DFT results

formula; space group; case; functional; remark; result; experimental value
orthorhombic IrAl2; Cmcm, No. 63; -; PBEsol; -; formation enthalpy -0.8 eV/atom; -
tetragonal barium titanate; P4mm, No. 99; substitutional Ca impurity at the Ba site, 1 of 8 replaced; r²SCAN; -; "calculated widest DOS gap near the Fermi level EF 2.277 eV; calculated electronic gap between occupied and empty levels 2.277 eV"; undoped BaTiO3 (tetragonal, P4mm): band gap = 3.3 eV
tetragonal Zr2TaFe(110) slab; P4mm, No. 99; film thickness 6.6 Å; PET-OMat-S (machine-learned potential); -; γ_surf 1.6 J m-2; -
NbCo4Ag; F-43m; -; LDA; -; net spin moment 0.4 μB/atom; -
rhombohedral Ru2FeAl; R-3m, No. 166; substitutional Ir impurity at the Ru site, 1 of 16 replaced; PBEsol+DMFT; -; "highest long-lived on-site d-electron moment in the paramagnetic (PM) phase 2.564 Bohr magnetons; maximum short-time (τ = 0) d-shell moment 2.807 Bohr magnetons"; -
rhombohedral BaPdLiZn; R3m, No. 160; -; r²SCAN+D3(BJ)-ATM; -; average volume per atom 24 Å3/atom; -
ZrSe2Br2; C2/m; -; r²SCAN+D3(BJ); -; "a 6.770 angstrom; length of lattice vector b 12.47 angstrom; lattice constant c 7.029 angstrom"; -
Mg4Bi2N; I4/mmm; (100) surface, 8.7 Å film; PBEsol; -; density of states within about 0.2 eV of the Fermi energy 0.328 states/eV per atom; -
monoclinic MgZn5SSe5; Pm, No. 6; neutral Se vacancy (site 3 of 5), 24-atom cell, chemical potentials of the pure elements; PBEsol; -; formation energy E_f 3.7 eV; -
monoclinic GaAlTe3(010) slab; Cc, No. 9; film thickness 6.3 Å; HSE06; -; calculated direct band gap 1.621 eV; -
stannite Cu2CdSiTe4; I-42m; Ru substituting for Cd, 1 in 4; HSE06; doubtful: a hybrid seldom loses a moment, so this one has probably kept a false state from its start; "calculated electronic gap between occupied and empty levels 0.000 eV; net magnetic moment of the simulation cell (spin only) 0.000 Bohr magnetons; maximum spin magnetic moment on a single atom 0.000 Bohr magnetons"; -
CaAg6Ga4; P-6m2; Ge substituting for Ga (9-fold site), 1 in 12; PBEsol; -; substitution energy E_sub 0.4 eV; -
tetragonal CrPd2Au; P4/mmm, No. 123; neutral Cr vacancy, calculated in a cell of 32 atoms; r²SCAN; -; "average outward displacement of the defect's nearest neighbors -0.013 angstrom; maximum change in position of a host atom 0.042 angstrom"; -
tetragonal LaAuZn2Ge; I4mm, No. 107; -; r²SCAN; -; formation enthalpy -0.6 eV/atom; -
tetragonal NiAl8; I4/mmm, No. 139; neutral Al vacancy (next to 11 Al and 1 Ni), 27-atom simulation cell, Ni-rich chemical potentials; vdW-DF-cx; doubtful: it includes the strain energy of another functional's geometry; formation energy E_f 0.7 eV; -
orthorhombic CaAs2(010) slab; Pnma, No. 62; film thickness 3.8 Å; mTASK; -; E_vac − E_CBM 3.7 eV; -
rhombohedral CuFeSb(11-20) slab; R3m, No. 160; film thickness 6.1 Å; HSE06; doubtful: the cells may differ in a second way, such as a distortion that only some of them made, so their differences needn't come from the stated change; "density of states within about 0.2 eV of the Fermi energy 0.227 states/eV per atom; spin polarization P close to the Fermi level 44.93 %; maximum spin magnetic moment on a single atom 3.144 Bohr magnetons"; -
monoclinic Ba3Ag2Sn2(010) slab; C2/m, No. 12; film thickness 9.9 Å; mBEEF; -; density of states within about 0.2 eV of the Fermi energy 0.574 states/eV per atom; -
monoclinic Sr2Ag2In(100) slab; C2/c, No. 15; film thickness 15.4 Å; r²SCAN+D4; -; workfunction 2.4 eV; -
InAsS3; Immm; -; r²SCAN; -; formation enthalpy -0.1 eV/atom; -
Li3OsO4; C2/m; (010) surface, 7.2 Å film; r²SCAN; not the ground state; maximum spin magnetic moment on a single atom 1.329 Bohr magnetons; -
tetragonal CaY4Rh5(101) slab; P4/mmm, No. 123; film thickness 10.0 Å; optB88-vdW; -; workfunction 3.3 eV; -
rhombohedral Mo3Te4; R-3, No. 148; -; r²SCANh; -; calculated widest DOS gap near the Fermi level EF 0.969 eV; band gap = 0 eV (hR15, a metal, no gap)
tetragonal IrIn8O8; I4/mmm, No. 139; neutral C interstitial, 34-atom cell, chemical potentials of the pure elements; r²SCAN; -; formation energy E_f 1.2 eV; -
orthorhombic ZnIn2Se2S2; Cmm2, No. 35; -; PET-OMat-S (machine-learned potential); -; "transverse sound velocity vt of the polycrystalline aggregate 2.086 km/s; θD from the mean sound velocity 231.8 K"; -
Hf3Cu2Zn3; P-62m; neutral Xe interstitial, 24-atom cell, from the pure elements; r²SCAN+SOC; doubtful: it includes the strain energy of another functional's geometry; formation energy E_f 6.1 eV; -
hexagonal TlBr2I; P6_3/mmc, No. 194; substitutional Te impurity at the I site, 1 of 8 replaced; HSE12s; doubtful: differences from other cells or methods may come from unequal k-meshes, smearings or other settings; "calculated widest DOS gap near the Fermi level EF 1.224 eV; calculated electronic gap between occupied and empty levels 1.224 eV"; -
monoclinic PbSn5Te6(010) slab; C2/m, No. 12; film thickness 13.4 Å; HSEsol; -; calculated electronic band gap 0.8 eV; -
monoclinic K2Li2PbO4; C2/m, No. 12; neutral K vacancy, calculated in a cell of 27 atoms; AM05; doubtful; calculated widest DOS gap near the Fermi level EF 1.666 eV; -
tetragonal Fe2Rh8Zn2SnPb3; I4/mmm, No. 139; -; PBEsol; -; "density 12.28 g/cm³; mean nearest-neighbour (NN) spacing 2.703 angstrom; a 5.942 angstrom; lattice constant c 13.83 angstrom; average distance d_avg from Pb to the 12 nearest atoms 2.810 angstrom; average distance d_avg from Sn to the 12 nearest atoms 2.786 angstrom"; -
α-PbO2; Pbcn; Pt substituting for Pb, 1 in 8; r²SCAN; -; "a 4.979 angstrom; length of lattice vector b 5.899 angstrom; lattice constant c 5.447 angstrom; mean distance between the dopant and its 6 nearest neighbours 2.017 angstrom; relative change in volume per atom -2.738 %"; -
monoclinic Al3B5N5P3; Cm, No. 8; two-dimensional crystal, 2-layer-thick film; mTASK; doubtful; ionization energy 4.5 eV; -